tetragonal P42/nmc ZrO2 with Ga and Ta substituting 12.5% and 12.5% of the cations, respectively, stress-free, one quasi-random Zr24Ga4Ta4O64 cell by DFT (LDA) (remark: not checked against measurements) => smallest of the three pseudocubic lattice parameters 4.992 angstrom, intermediate pseudocubic lattice constant 4.995 angstrom, max(a_pc, b_pc, c_pc) 5.154 angstrom
gas-phase dissociative electron attachment e⁻ + V(OMe)2 → V(OMe)⁻ + OCH3 by r²SCAN-D4//ωB97X-D3(BJ) (remark: not checked against measurements) => minimum energy thermochemically required for the reaction at 0 K 4.16 eV
surface reaction RhCl2_ads → RhCl_ads + Cl_ads on single-crystal Rh(111) by harmonic transition-state theory on rev-vdW-DF2 (remark: this method missed its lab check on barriers) => log10 of the rate constant of the forward reaction in s⁻¹ at 200 °C 9.2, log10 of the rate constant of the forward reaction in s⁻¹ at 300 °C 9.8, log10 of the rate constant of the forward reaction in s⁻¹ at 400 °C 10.2, log10 of the backward rate constant in site⁻¹ s⁻¹ at 300 °C and unit coverages 11.4
anatase-phase TiO2 with 1 In substituted for Ti and 1 Li inserted interstitially in a cell of 8 formula units, lowest arrangement found, stress-free by r²SCAN+rVV10 (remark: this method missed its lab check; these methods wrongly put other TiO2 phases below rutile) => energy with the rutile phase taken as zero 12.1 meV per formula unit
the gas-phase ion-pair formation e⁻ + BCl2(AsH3) → BCl(AsH3)⁺ + Cl⁻ + e⁻ by PBE0-D3(BJ)//ωB97X-D3(BJ) (remark: not checked against measurements) => minimum energy thermochemically required for the reaction at 0 K 7.70 eV
the gas-phase reaction Al(dmap)I2 → Al(CH3N(CH2)CH2CH(CH3)O)I + HI, dmap: 1-dimethylamino-2-propoxide by r²SCAN-D4//PBE0-D3(BJ) (remark: not checked against measurements) => ΔH_298K of reaction 274.2 kJ mol⁻¹
ZrO2:(In,Ta) in the polar Pca2₁ phase, on 3.12% and 3.12% of cation sites respectively, stress-free, one quasi-random Zr30InTaO64 cell, uniform polarization reversal through the tetragonal structure by DFT-r2SCAN (remark: the same calculation in r2SCAN+rVV10 missed its lab check; real films switch at far lower fields) => intrinsic coercive field for forward switching, from the steepest slope of the energy path 9.7 MV/cm, backward intrinsic coercive field (maximum-slope estimate from the switching path) 10.8 MV/cm
one added water molecule (whole or as two hydroxyls) in amorphous In-Ga-Zn oxide (In:Ga:Zn = 2:1:1), mean over sites beside voids, Fermi level at the conduction band minimum, against water vapour by DFT-HSE06 (remark: a learned potential made the glass; not checked against measurements, and a related check on crystals missed; without dispersion) => formation energy (charge 0, as two hydroxyls) -0.90 eV, formation energy (charge 0, as a whole molecule) -0.38 eV
H-covered Si(001)-2×1, reaction Si3H8(g) + H* → SiH3* + Si2H6(g) (exchange with a surface group; the molecule's Si atom gives one of its own H atoms to the leaving group, and takes the surface's) at a surface Ge atom next to Si, 2.36 nm² cell by r²SCAN+rVV10 => ν_i(TS), lower bound 68 cm⁻¹
polycrystalline C11b WSi2 interconnect line with a 0.5 nm nonconducting liner, trench twice as deep as wide, 295 K, diffuse walls, grains as long as the conductor is wide by r²SCAN + a Boltzmann-Landauer line model (remark: not checked against measurements; some of the line model's inputs missed their lab checks; the comparison may favor copper; the grain boundaries' resistance may depend on the cell; the grain boundaries' resistance may not be converged; another form of a grain boundary would change it) => ratio of its resistance to that of a Cu line with a 2 nm liner at 10 nm trench width 13.5, ratio of its resistance to that of a Cu line with a 2 nm liner at 20 nm trench width 18.3, ratio of its resistance to that of a Cu line with a 2 nm liner at 50 nm trench width 17.0
aqueous cleavage of the Si-B bond of SiH2(OH)-BH3⁻ (a cluster model of boron-doped silicon) by HF2⁻, 3 further explicit waters, etchant at 1 mol/L, direct path with no adduct by ωB97M-V/C-PCM//B3LYP-D4 (remark: this method missed its lab check; continuum solvation is poor at so high a charge) => ΔG(separated reactants → reactant complex) at 25 °C 27.4 kJ mol⁻¹, Gibbs free energy of the first transition state (H transfer) relative to the separated reactants at 25 °C 122.9 kJ mol⁻¹, intermediate Gibbs free energy w.r.t. reactants at infinite separation (unbroken bond, 25 °C) 59.1 kJ mol⁻¹, Gibbs energy of the second transition state relative to the separated reactants (Si-F forms and Si-B breaks, 25 °C) 63.1 kJ/mol, G(product complex) − G(separated reactants) at 25 °C -93.0 kJ mol⁻¹
cyclo[C(CHCH3)CHCHCHCH] adsorbed on Al/Co-terminated CoAl(110) by optB88-vdW//rev-vdW-DF2 (remark: the same calculation in rev-vdW-DF2 missed its lab check on binding energies) => Gibbs free energy change on adsorption (harmonic) at 200 °C and 10 Pa -0.81 eV, Gibbs free energy change on adsorption (harmonic) at 300 °C and 10 Pa -0.52 eV, Gibbs free energy change on adsorption (harmonic) at 400 °C and 10 Pa -0.23 eV
AlMe2Cl adsorbed on fluorinated monoclinic ZrO2(-111), with 18.0 F per nm², coverage 0.75 per nm², intact by r²SCAN+rVV10 (remark: the surface is metastable, as it has a lower form; at best metastable, as a reacted form is lower in r2SCAN+rVV10; a bond of the surface opens) => Q_Bader(adsorbate), net 0.18 e, E_vac(after adsorption) − E_vac(before adsorption) 0.04 eV
reaction of Si3H8* with Br* to form SiH3SiH2SiH2* and HBr* on Si-terminated C49-TiSi2(021) (cell with a < c < b) by harmonic transition-state theory on r²SCAN+rVV10//rev-vdW-DF2 (remark: the same calculation in rev-vdW-DF2 missed its lab check on barriers) => log10 of the backward rate constant in site⁻¹ s⁻¹ at 300 °C and unit coverages 10.5
Si-terminated NbSi2(10-12) with additional Si adatoms on top, 1.53 nm² cell by rev-vdW-DF2 (remark: the surface itself rearranges) => WF at 2.0 per nm² 4.86 eV, mean Bader charge per adsorbate at 2.0 per nm² -0.12 e, WF at 3.9 per nm² 4.78 eV, mean Bader charge per adsorbate at 3.9 per nm² -0.21 e, WF at 5.9 per nm² 4.74 eV, mean Bader charge per adsorbate at 5.9 per nm² -0.08 e
pair of neutral Cu and Tc atoms in vacuum, lowest electronic state found, head-on collision, by centre-of-mass energy by scalar-relativistic CCSD(T) (remark: not checked against measurements) => distance of closest approach at 1 eV 1.873 angstrom, distance of closest approach at 3 eV 1.749 angstrom, distance of closest approach at 1000 eV 0.606 angstrom, distance of closest approach at 3000 eV 0.4311 angstrom